compound  space group  theory  result
Ta3Fe3Ni3AlGa2  Imm2  DFT-PBEsol  average DOS within approximately ±0.4 eV of the Fermi level 0.732 states/eV per atom; electron spin polarization in an energy window around EF -0.73 %; arithmetic mean of the Voigt and Reuss shear moduli 56.59 GPa; polycrystalline Young's modulus (Hill) 155.6 GPa; ω_max(Γ) of the simulation cell 329.4 1/cm; maximum site-projected spin moment 0.980 μB
Au3Ag2  Immm  DFT-r2SCAN  heat of formation -0.07 eV per atom